Simulation summary

Task: estimate the HSE result for the V(As)-Si(As) associate in cubic BAs (remark: Si_As–v_As(0) can rearrange into a lower defect; v_As(0) can rearrange into a lower defect).
Answer: binding energy (positive if they attract) (Fermi level at mid-gap) 0.43 eV and binding energy (positive if they attract) (between neutral defects) 1.34 eV

Q: What does HSE give for the Se(Si)-Pt(Si) associate in diamond cubic Si?
A: The binding energy (positive if they attract) (Fermi level at the valence band's top) is 0.64 eV, the binding energy (positive if they attract) (Fermi level at mid-gap) is 1.31 eV, the binding energy (positive if they attract) (Fermi level at the conduction band's bottom) is 1.21 eV and the binding energy (positive if they attract) (between neutral defects) is 1.51 eV.

Task: estimate the HSE result for the Hᵢ-Sn(Zn) associate in wurtzite ZnO (remark: Sn_Zn–H_i(+3) is lower with its parts further apart).
Answer: binding energy (positive if they attract) (Fermi level at the valence band's top) -1.01 eV and binding energy (positive if they attract) (Fermi level at mid-gap) -1.01 eV

Q: What does r²SCAN give for O on N's site next to Zn on Ga's site in wurtzite GaN [P63mc]?
A: The binding energy (positive if they attract) (O_N(+1) + Zn_Ga(-1) → O_N–Zn_Ga(0)) is 0.85 eV.

Task: estimate the HSE result for the Li(Ga)-Li(Ga) associate in monoclinic Ga₂O₃.
Answer: binding energy (positive if they attract) (Fermi level at mid-gap) -0.44 eV and binding energy (positive if they attract) (between neutral defects) 1.99 eV

Task: estimate the HSE result for the Si(Y)-Al(Y) associate in cubic Y₂O₃ [Ia3̄].
Answer: binding energy (positive if they attract) (Fermi level at mid-gap) 0.69 eV and binding energy (positive if they attract) (between neutral defects) 0.71 eV

Q: What does PBE0 give for the Mg(Hf)-F(O) associate in baddeleyite-type HfO₂ (remark: the host may rearrange around F_O–Mg_Hf(+1))?
A: The binding energy (positive if they attract) (F_O(+1) + Mg_Hf(0) → F_O–Mg_Hf(+1)) is 0.54 eV.

Q: What does HSE give for the P(Si)-B(Ge) associate in zincblende Si₀.₅Ge₀.₅ [F4̄3m] (an ordered alloy) (remark: P_Si(+1) can rearrange into a lower defect)?
A: The binding energy (positive if they attract) (B_Ge(-1) + P_Si(+1) → B_Ge–P_Si(0)) is 0.23 eV.